Computed values

[r²SCAN] MgCa2Te3 (P-3m1, #164): C13 = 27.35 GPa, C33 = 76.46 GPa, C44 = 29.64 GPa, Hill-averaged Poisson ratio = 0.246, longitudinal wave velocity of the polycrystalline aggregate = 4.204 km s⁻¹, transverse wave speed cT in a polycrystalline solid = 2.438 km s⁻¹
[GGA-PBEsol] Al3WHf2 (R-3m, #166), [0001] axis strained uniaxially by -1.5% (remark: without LO-TO splitting): ω_max(Γ) = 491 cm⁻¹
[HSE] AgCuTi4 (Cmmm, #65): minimum optical phonon frequency ω_min at the Γ point (imaginary modes negative) = 103.5 cm⁻¹
[LDA] ZnHfN2 (I41/amd): heat of formation = -1.48 eV/atom
[r²SCAN] fergusonite NbYO4: average distance from Nb to its 4 nearest neighbors = 1.887 Å
[HSEsol+SOC] Ru5Ta (P4/mmm, #123): calculated electronic band gap = 0.00 eV
[r²SCAN] CdAgCa2 (P4/mmm, #123): V/N = 26.4 Å³/atom
[GGA-PBEsol] Ca2SrBaP2O (I4mm, #107): calculated direct band gap = 0.667 eV
[LAK] Mg3InN (Pm-3m): V/N = 16.7 Å³/atom
[r²SCAN] CrB (Cmcm, #63), strained +1.5% in shear between [001] and [010]: minimum optical phonon frequency ω_min at the Γ point (imaginary modes negative) = 287.4 cm⁻¹
[r²SCAN] VTa2Ge6 (C222, #21): D_calc = 10.07 g/cm³, mean nearest-neighbour distance = 2.615 Å, lattice constant a = 4.893 Å, length of lattice vector b = 8.554 Å, lattice parameter c = 6.685 Å, ⟨dNN⟩ (V site, 10-fold coordination) = 2.742 Å
[r²SCAN] Bi2CuRuO6 (R3, #146), external pressure of 6 GPa (remark: not the ground state): largest local spin magnetic moment μ_spin = 1.354 μ_B
[GGA-PBEsol] ZrSc2N (Immm, #71): lattice constant a = 3.226 Å, length of lattice vector b = 4.450 Å, lattice parameter c = 9.882 Å, D_calc = 4.569 g/cm³, mean nearest-neighbour distance = 2.214 Å
[r²SCAN] Sc3Sb2S (P-3m1, #164): V/N = 22.7 Å³/atom
[PET-MAD-S 1.6 (machine-learned potential)] CdZnZrY (I4/mmm, #139): V/N = 22.1 Å³/atom
[MS-PBEl] YAgSi (P63mc): DOS near EF (about ±0.2 eV) = 0.168 states/eV per atom
[PET-OMat-S (machine-learned potential)] MgMn3SeTe3 (C2): heat of formation = -0.35 eV/atom
[PET-OMAD-S (machine-learned potential)] ZnMg3Se4 (P-43m, #215): V/N = 25.2 Å³/atom
[AM05+SOC] MgVO2 (C2/m), +2% uniaxial strain along [100]: largest local spin magnetic moment μ_spin = 2.277 μ_B, largest magnitude of the atomic orbital moment μL = 0.033 μ_B
[HSE] Hf4AsGaN2 (P-6m2): DOS near EF (about ±0.2 eV) = 0.283 states/eV per atom
[MACE-MPA-0 (machine-learned potential)] TiCuAl4 (P4/mmm): Voigt–Reuss–Hill shear modulus = 31.20 GPa, Hill-averaged Young's modulus = 83.93 GPa, C11 = 106.7 GPa, C12 = 91.10 GPa, C13 = 74.07 GPa, C33 = 121.2 GPa
[MACE-MPA-0 (machine-learned potential)] Zn2Mg3Ag (Amm2, #38): B0 = 48 GPa
[HSE] PdTl2Cl3Br (Amm2, #38), [001] axis strained uniaxially by +0.8%: calculated direct band gap = 2.641 eV
[rVV10] BiSb3S6 (Cm, #8), external pressure of 1.5 GPa: V/N = 25.3 Å³/atom